## AgIn4Ga (No. 140)
DFT (r2SCAN) results
distance between the nearest indium and gallium atoms: 2.96 Å
distance between the nearest silver and gallium atoms: 2.97 Å